First-principles data

lutetium monosilicide (Cmcm, No. 63) (0.2 at.% excess Si) was studied in PBEsol + transition-state theory with r²SCAN vibrations (remark: the same calculation in r2SCAN missed its lab check on diffusion in compounds; a lower path may exist), where its activation energy for net-transport (not tracer) diffusion of Si along the a axis at 300 °C equals 2.46 eV, its log10 of the mass-transport (non-tracer) diffusion coefficient of Si along the a axis in cm²/s at 100 °C equals -39.4, its log10 of the mass-transport (non-tracer) diffusion coefficient of Si along the a axis in cm²/s at 300 °C equals -27.8 and its log10 of the mass-transport (non-tracer) diffusion coefficient of Si along the a axis in cm²/s at 400 °C equals -24.6.
Within transition-state theory with Eckart tunneling on r²SCAN-D4//ωB97X-D3(BJ), the exchange reaction Zn(CH3)2(g) + Si2H6(g) → ZnH(CH3)(g) + CH3SiH2SiH3(g) (remark: not checked against measurements) is found to have a log10(k∞/cm³ molecule⁻¹ s⁻¹) at 100 °C of -32.2, a log10(k∞/cm³ molecule⁻¹ s⁻¹) at 200 °C of -28.3, a log10(k∞/cm³ molecule⁻¹ s⁻¹) at 300 °C of -25.8 and a log10(k∞/cm³ molecule⁻¹ s⁻¹) at 400 °C of -24.0.
Within rev-vdW-DF2//PBE0-D3(BJ), the gas-phase reaction Al(N(CH3)2)2F → Al(N(CH3)2)F + N(CH3)2 (remark: not checked against measurements) is found to have a reaction enthalpy ΔrH at T = 298 K of 353.1 kJ/mol.
the gas-phase reaction V(NtBu)I3 → V(NtBu)I2 + I was studied in a collision-limit estimate on ωB97M-V//PBE0-D3(BJ) (remark: not checked against measurements; unsure, as CCSD(T) disagrees), where its maximum possible log10 k∞ at 200 °C, k∞ in s⁻¹ equals -0.7, its maximum possible log10 k∞ at 300 °C, k∞ in s⁻¹ equals 2.6 and its maximum possible log10 k∞ at 400 °C, k∞ in s⁻¹ equals 4.9.